| Crystal | Case | Method | Remark | Result |
|---|---|---|---|---|
| N2 adsorbed on Ru(0001) precovered with 9.8 O per nm² | 1.02 nm² cell | optB88-vdW//rev-vdW-DF2 | the same calculation in rev-vdW-DF2 missed its lab check on clean surfaces | E$_{ads}$ (negative if bound) -0.56 eV; ΔΔE_ads vs. clean surface (positive = weaker binding) 0.17 eV |
| SiH3(NiPr2) adsorbed on bare wurtzite ZnO(10-10) | coverage 0.75 per nm², intact | r2SCAN+rVV10 | not checked against measurements; at best metastable, as a reacted form is lower in r2SCAN+rVV10 | adsorption energy E$_{ads}$ (negative = exothermic) -1.49 eV |
| AlCl3 on the Al/Rh-terminated (110) surface of RhAl at an initial F coverage of 11.9 atoms nm⁻² | 1.01 nm² cell | optB88-vdW//rev-vdW-DF2 | the same calculation in rev-vdW-DF2 missed its lab check on clean surfaces; the surface itself rearranges; the layer rearranges into a lower form than its reference; an adsorbed state may be short-lived; it may split as it lands; may include a further rebuilding of the surface | E$_{ads}$ (negative if bound) -1.76 eV |
| ScI$_3$(ads) on (Al,Sc)-terminated Al$_3$Sc(111) with CH$_3$CH(CH$_2$)CH$_3$(ads) already present at 3.4 nm⁻² | cell cross-section 1.16 nm^2 | rev-vdW-DF2 | this method missed its lab check on clean surfaces; the layer rearranges into a higher form than its reference, and a lower one may exist | E$_{ads}$ (negative if bound) -1.14 eV; ΔΔE_ads vs. clean surface (positive = weaker binding) 2.46 eV |
| MoO2Cl2 adsorbed on bare Ni(100) | coverage 1.04 per nm², intact | r2SCAN+rVV10 | this method missed its lab check; at best metastable, as a reacted form is lower in r2SCAN+rVV10 | adsorption energy E$_{ads}$ (negative = exothermic) -3.06 eV |
| HNMe2 adsorbed on β-Si3N4(0001) with 6.0 Si-H and 6.0 NH per nm² | coverage 0.67 × 10¹⁴ cm⁻², molecular state | RPBE-D3//r2SCAN+rVV10 | not checked against measurements | adsorption energy E$_{ads}$ (negative = exothermic) -0.52 eV |
| NH2 adsorbed on bare TaC(100) | coverage 0.78 per nm², intact | RPBE | the same calculation in r2SCAN+rVV10 missed its lab check | adsorption energy E$_{ads}$ (negative = exothermic) -2.67 eV |
| Al(C$_2$H$_5$)I$_2$ adsorbed on Al/Cu-terminated η2-CuAl(001) (axes b < c < a) | - | rev-vdW-DF2 | this method missed its lab check | E$_{ads}$ (negative if bound) -2.33 eV; energy of formation from Al(s), CH$_4$(g), HI(g) and H$_2$(g) -2.86 eV |
| Al(CH3CH(CH2)CH3)3 adsorbed on Al-terminated θ-CuAl2(001) precovered with 1.6 Me-amd per nm² | 1.83 nm² cell, Me-amd: N,N'-dimethylacetamidinate | RPBE//rev-vdW-DF2 | the same calculation in rev-vdW-DF2 missed its lab check on clean surfaces | E$_{ads}$ (negative if bound) 0.95 eV |
| N$_2$H$_4$ adsorbed on fluorinated anatase TiO$_2$(101), with 5.2 terminal F and 5.2 bridging F per nm² | coverage 0.86 × 10¹⁴ cm⁻², molecular state | r2SCAN+rVV10 | not checked against measurements | adsorption energy E$_{ads}$ (negative = exothermic) -1.03 eV |
| CF$_2$ adsorbed on the bare a-HfO$_2$ surface (a = amorphous) | coverage 0.84 × 10¹⁴ cm⁻², molecular state | ωB97M-V//r2SCAN+rVV10 | not checked against measurements; one small patch, and a learned potential made the glass; at best metastable, as a reacted form is lower in r2SCAN+rVV10 | adsorption energy E$_{ads}$ (negative = exothermic) -2.12 eV |
| WCl$_5$ adsorbed on Cl-terminated Ge(100)-(2×1) with one Cl per dimer atom | coverage 0.78 × 10¹⁴ cm⁻², molecular state | RPBE-D3//r2SCAN+rVV10 | not checked against measurements | adsorption energy E$_{ads}$ (negative = exothermic) -0.21 eV |
| SiF$_4$ on free-standing monolayer MoS$_2$ with 1/16 of the top-layer S atoms removed | coverage 0.72 × 10¹⁴ cm⁻², molecular state | RPBE-D3//r2SCAN+rVV10 | not checked against measurements | adsorption energy E$_{ads}$ (negative = exothermic) -0.25 eV |
| Si3H8 adsorbed on Si-terminated tetragonal MoSi2(112) precovered with 3.6 (Cp) per nm² | cell cross-section 1.65 nm^2 | rev-vdW-DF2 | this method missed its lab check on clean surfaces; the search may have missed a lower arrangement of the layer | E$_{ads}$ (negative if bound) -0.41 eV |
| Si$_3$H$_8$/CH$_2$CHCH$_2$-covered δ-Ni$_2$Si(100) (b < a < c, Ni-terminated, 2.9 CH$_2$CHCH$_2$/nm²) | cell cross-section 1.05 nm^2 | RPBE//rev-vdW-DF2 | the same calculation in rev-vdW-DF2 missed its lab check on clean surfaces; the layer rearranges into a higher form than its reference, and a lower one may exist; an adsorbate has partly split; it may split as it lands | E$_{ads}$ (negative if bound) -0.30 eV; ΔΔE_ads vs. clean surface (positive = weaker binding) 1.92 eV |
| enol-Hacac adsorbed on clean NiO(100) | coverage 0.73 × 10¹⁴ cm⁻², molecular state | rev-vdW-DF2//r2SCAN+rVV10 | not checked against measurements; no Hubbard U | adsorption energy E$_{ads}$ (negative = exothermic) -1.01 eV |